Calculations on Co3Ni2AgAl15 [Cm] with SOGGA11 (remark: doubtful: it includes the strain energy of another functional's geometry) yield an energy of mixing from CoNiAl5 and CoAgAl5 in the R3m structure of 7.199 meV/atom.